rev-vdW-DF2 predicts that CCHCHCCCHC adsorbed on Ir(211) has a minimum adsorbate–surface C–Ir distance of 1.99 Å and a largest C-C bond length inside the adsorbate of 1.45 Å.